First-principles data

When a pair made of a chlorine dopant on a carbon site and a gallium dopant on a silicon site in 4H-SiC (4H polytype, -1 charge state, spin-1/2, both on h sites (C and Si), roughly C1 symmetry) is calculated with DD-PBE0 on HSE06 geometries, the sum of C atomic spin populations is 0.32 electrons, the sum of Cl atomic spin populations is 0.02 electrons, the sum of Ga atomic spin populations is 0.00 electrons and the sum of Si atomic spin populations is 0.66 electrons.